According to r2SCAN, BaTeWO6 [P3] has an atomic volume of 16.3 A^3/atom.